[rev-vdW-DF2] the reaction Ta(NH3)Cp(CO)* → Ta(NH2)Cp(CO)* + H* on N-terminated ε-TaN(10-11) (remark: the barrier may be too low, as DFT didn't follow the whole path): Q_ads^TS (Bader, net) = -1.28 e, E_ZPE(TS) − E_ZPE(IS) = -0.20 eV
[rev-vdW-DF2] fluorine transfer from adsorbed MoF3 to the Si-terminated (10-11) surface of hexagonal MoSi2 to form adsorbed MoF2 (remark: the saddle has no imaginary mode on a rigid slab; the path may not begin at the reactant's pose): Q_ads^TS (Bader, net) = -1.40 e
[rev-vdW-DF2] the reaction MoO2Br2* → MoO2Br* + Br* on Mo(110) precovered with 23.2 B per nm², 1.12 nm² cell (remark: the saddle has no imaginary mode on a rigid slab): Q_ads^TS (Bader, net) = -1.10 e